First-principles data

Ba3Lu2Zn5O11 (F-43m) by r2SCAN → m*_DOS (electrons) 0.38 m₀, CB effective density of states at 300 K 5.9e+18 per cm³, energy separation between the two lowest conduction bands 1.79 eV, effective mass of holes 2.4 m₀, hole DOS effective mass 6.1 m₀, 300 K effective density of valence-band states N_V 3.8e+20 per cm³
wadeite (ZrK2Si3O9) by r2SCAN → m*_DOS (electrons) 0.54 m₀, CB effective density of states at 300 K 9.9e+18 per cm³, energy separation between the two lowest conduction bands 0.17 eV, effective mass of holes 5.8 m₀, hole DOS effective mass 11 m₀, 300 K effective density of valence-band states N_V 8.6e+20 per cm³
AuCuF5 (#15) by r²SCAN+rVV10 → m*_DOS (electrons) 15 m₀, CB effective density of states at 300 K 1.5e+21 per cm³, energy separation to the next conduction band of the same spin 0.00 eV, effective mass of holes 9.6 m₀, hole DOS effective mass 12 m₀, 300 K effective density of valence-band states N_V 1e+21 per cm³
Rb2GeO2Se (#12) by r²SCAN+rVV10 → m*_DOS (electrons) 0.41 m₀, CB effective density of states at 300 K 6.5e+18 per cm³, energy separation between the two lowest conduction bands 1.86 eV, effective mass of holes 3.1 m₀, hole DOS effective mass 4.8 m₀, 300 K effective density of valence-band states N_V 2.6e+20 per cm³
SnCe2Cs2S6 (#12) by r²SCAN+rVV10 → m*_DOS (electrons) 25 m₀, CB effective density of states at 300 K 3.1e+21 per cm³, energy separation between the two lowest conduction bands 0.00 eV, effective mass of holes 4.3 m₀, hole DOS effective mass 5.9 m₀, 300 K effective density of valence-band states N_V 3.6e+20 per cm³
SnHgAg2Se2S2 (#5) by r²SCAN+rVV10 → m*_DOS (electrons) 0.073 m₀, CB effective density of states at 300 K 5e+17 per cm³, energy separation between the two lowest conduction bands 2.32 eV, effective mass of holes 0.89 m₀, hole DOS effective mass 1.7 m₀, 300 K effective density of valence-band states N_V 5.7e+19 per cm³
Tb2NdK3Te6 (#12) by r²SCAN+rVV10 → m*_DOS (electrons) 1.3 m₀, CB effective density of states at 300 K 3.8e+19 per cm³, energy separation between the two lowest conduction bands 0.23 eV, effective mass of holes 0.53 m₀, hole DOS effective mass 1.0 m₀, 300 K effective density of valence-band states N_V 2.5e+19 per cm³
PbMoO6Se (#2) by r2SCAN → m*_DOS (electrons) 3.2 m₀, CB effective density of states at 300 K 1.4e+20 per cm³, energy separation between the two lowest conduction bands 0.00 eV, effective mass of holes 2.8 m₀, hole DOS effective mass 4.1 m₀, 300 K effective density of valence-band states N_V 2e+20 per cm³
UCs2O4 (#139) by r2SCAN → m*_DOS (electrons) 49 m₀, CB effective density of states at 300 K 8.7e+21 per cm³, energy separation between the two lowest conduction bands 0.07 eV, effective mass of holes 2.0 m₀, hole DOS effective mass 2.1 m₀, 300 K effective density of valence-band states N_V 7.7e+19 per cm³
FeLiRb2H6 (#164) by r2SCAN → m*_DOS (electrons) 6.8 m₀, CB effective density of states at 300 K 4.5e+20 per cm³, energy separation to the next conduction band of the same spin 0.80 eV, hole DOS effective mass 24 m₀, 300 K effective density of valence-band states N_V 3e+21 per cm³, energy separation to the next valence band of the same spin 0.15 eV
PtKO2 (#63) by r2SCAN → m*_DOS (electrons) 25 m₀, CB effective density of states at 300 K 3.2e+21 per cm³, energy separation to the next conduction band of the same spin 0.00 eV, effective mass of holes 1.5 m₀, hole DOS effective mass 12 m₀, 300 K effective density of valence-band states N_V 9.8e+20 per cm³
C6H5N3O3 (#14) by r²SCAN+rVV10 → m*_DOS (electrons) 10 m₀, CB effective density of states at 300 K 8.2e+20 per cm³, energy separation between the two lowest conduction bands 0.00 eV, effective mass of holes 46 m₀, hole DOS effective mass 18 m₀, 300 K effective density of valence-band states N_V 1.9e+21 per cm³
ZnCe2BaP4 (#63) by r²SCAN+rVV10 → m*_DOS (electrons) 2.5 m₀, CB effective density of states at 300 K 9.9e+19 per cm³, energy separation between the two lowest conduction bands 0.00 eV, effective mass of holes 1.8 m₀, hole DOS effective mass 4.0 m₀, 300 K effective density of valence-band states N_V 2e+20 per cm³
PbZrO3 (Pba2) by r2SCAN → m*_DOS (electrons) 0.68 m₀, CB effective density of states at 300 K 1.4e+19 per cm³, energy separation between the two lowest conduction bands 0.00 eV, effective mass of holes 0.84 m₀, hole DOS effective mass 1.7 m₀, 300 K effective density of valence-band states N_V 5.5e+19 per cm³
Na3Tb2DyTe6 (C2/m) by r²SCAN+rVV10 → m*_DOS (electrons) 1.2 m₀, CB effective density of states at 300 K 3.4e+19 per cm³, energy separation between the two lowest conduction bands 0.33 eV, effective mass of holes 0.52 m₀, hole DOS effective mass 1.0 m₀, 300 K effective density of valence-band states N_V 2.6e+19 per cm³
Cs2RuF6 (I4/mmm) by r2SCAN → m*_DOS (electrons) 31 m₀, CB effective density of states at 300 K 4.4e+21 per cm³, energy separation to the next conduction band of the same spin 0.00 eV, hole DOS effective mass 23 m₀, 300 K effective density of valence-band states N_V 2.8e+21 per cm³, energy separation to the next valence band of the same spin 0.00 eV
NbTaMnO6 (#18) by r²SCAN+U → m*_DOS (electrons) 10 m₀, CB effective density of states at 300 K 8e+20 per cm³, energy separation to the next conduction band of the same spin 0.00 eV, spin splitting between the conduction band edges 0.01 eV, effective mass of holes 18 m₀, hole DOS effective mass 9.7 m₀
RbHP2O6 (#15) by r2SCAN → m*_DOS (electrons) 0.54 m₀, CB effective density of states at 300 K 1e+19 per cm³, energy separation between the two lowest conduction bands 1.93 eV, effective mass of holes 9.9 m₀, hole DOS effective mass 14 m₀, 300 K effective density of valence-band states N_V 1.4e+21 per cm³
VLi4O4F (#9) by r2SCAN → m*_DOS (electrons) 15 m₀, CB effective density of states at 300 K 1.4e+21 per cm³, energy separation between the two lowest conduction bands 0.00 eV, effective mass of holes 9.6 m₀, hole DOS effective mass 9.0 m₀, 300 K effective density of valence-band states N_V 6.8e+20 per cm³
MgGa2S4 (I-4) by r2SCAN → m*_DOS (electrons) 0.30 m₀, CB effective density of states at 300 K 4.1e+18 per cm³, energy separation between the two lowest conduction bands 0.43 eV, effective mass of holes 1.6 m₀, hole DOS effective mass 3.0 m₀, 300 K effective density of valence-band states N_V 1.3e+20 per cm³
SnRuFeTi (#216) by r2SCAN → m*_DOS (electrons) 14 m₀, CB effective density of states at 300 K 1.3e+21 per cm³, energy separation to the next conduction band of the same spin 0.00 eV, effective mass of holes 0.37 m₀, hole DOS effective mass 0.58 m₀, 300 K effective density of valence-band states N_V 1.1e+19 per cm³
FeCoF6 (#2) by r²SCAN+U → m*_DOS (electrons) 11 m₀, CB effective density of states at 300 K 9.6e+20 per cm³, energy separation to the next conduction band of the same spin 0.17 eV, spin splitting between the conduction band edges 1.48 eV, effective mass of holes 7.9 m₀, hole DOS effective mass 8.8 m₀
CoP2O7 (P-1) by r²SCAN+U → m*_DOS (electrons) 9.0 m₀, CB effective density of states at 300 K 6.8e+20 per cm³, energy separation to the next conduction band of the same spin 0.08 eV, effective mass of holes 8.1 m₀, hole DOS effective mass 7.4 m₀, 300 K effective density of valence-band states N_V 5.1e+20 per cm³
InK3Rb2Br6 (#12) by r²SCAN+rVV10 → m*_DOS (electrons) 1.2 m₀, CB effective density of states at 300 K 3.3e+19 per cm³, energy separation between the two lowest conduction bands 0.35 eV, effective mass of holes 4.8 m₀, hole DOS effective mass 6.9 m₀, 300 K effective density of valence-band states N_V 4.5e+20 per cm³